Calculated properties

Task: estimate the r2SCAN+U result for triclinic Co2 Fe1 Mn3 O24 P6 (#1).
Answer: volume per atom 11.7 Å^3/atom

Q: What does r²SCAN give for hexagonal Co1 Ga3 Ge2 Y3 (#189)?
A: The volume per atom is 19.1 Å^3/atom.

Q: What does r²SCAN give for SrPt2ZnGa (I-4m2)?
A: The volume per atom is 19.9 Å^3/atom.

Q: What does r²SCAN give for monoclinic Cu2 Si2 Sr3 (#12)?
A: The volume per atom is 25.7 Å^3/atom.

Q: What does r2SCAN+U give for tetragonal K2 Ni1 O6 Pu1 (#139)?
A: The volume per atom is 12.9 Å^3/atom.

Q: What does r²SCAN give for orthorhombic Au14 In1 Mn1 (#38)?
A: The volume per atom is 17.7 Å^3/atom.

Q: What does r2SCAN+rVV10 give for orthorhombic Cs1 Eu1 S3 Zn1 (#63)?
A: The volume per atom is 27.7 Å^3/atom.

Q: What does r²SCAN give for CuAu3ZnGa (P21/m)?
A: The volume per atom is 15.8 Å^3/atom.

Q: What does r²SCAN give for tetragonal Al1 In2 Ti5 (#139)?
A: The volume per atom is 18.0 Å^3/atom.

Task: estimate the r²SCAN result for TiRu3Ga2 (P4/mmm).
Answer: volume per atom 13.8 Å^3/atom

Q: What does r²SCAN give for orthorhombic Ir5 Nb1 Ti6 (#71)?
A: The volume per atom is 15.1 Å^3/atom.

Q: What does r²SCAN give for rhombohedral Ac1 N3 W1 (#161)?
A: The volume per atom is 13.6 Å^3/atom.

Q: What does r²SCAN give for tetragonal Fe14 Ir1 Rh1 (#123)?
A: The volume per atom is 12.2 Å^3/atom.

Q: What does r²SCAN give for CaPt2GaSi (P4/nmm)?
A: The volume per atom is 18.0 Å^3/atom.

Task: estimate the r²SCAN result for monoclinic Ca3 Cu1 Sr1 (#11).
Answer: volume per atom 38.8 Å^3/atom

Q: What does r2SCAN+rVV10 give for rhombohedral Na8 O6 Pa1 (#148)?
A: The volume per atom is 18.4 Å^3/atom.